First-principles data

Formula	Space group	Method	Wavenumber of the lowest-lying q = 0 optical phonon computed with an ML potential (negative for an unstable mode) [cm^-1]	Highest zone-centre mode wavenumber from an ML force field neglecting LO/TO splitting [cm^-1]	Lowest phonon frequency at cell-doubling wavevectors from a machine-learning potential (negative if imaginary) [cm^-1]	MLIP minimum phonon frequency ω$_{min}$ (negative if imaginary, otherwise 0) [cm^-1]	MLIP maximum phonon frequency [cm^-1]	Average phonon frequency from a machine-learning interatomic potential [cm^-1]
ScCuO	P3, trigonal	PET-MAD, harmonic, on a structure that the potential relaxed and DFT didn't	13	712	7	0	712	270